Computed values

MgCdHg3O5 [P1, No. 1] by DFT-PBEsol (remark: doubtful: the cell and its end members may not have kept one structure) → energy of mixing from MgCd4O5 and MgHg4O5 in the I-4 structure -7.345 meV/atom